Simulation summary

| formula | space group | method | formation energy [eV per atom] |
|---|---|---|---|
| Cu4 Nd3 Si4 | Immm, orthorhombic | r²SCAN | -0.60 |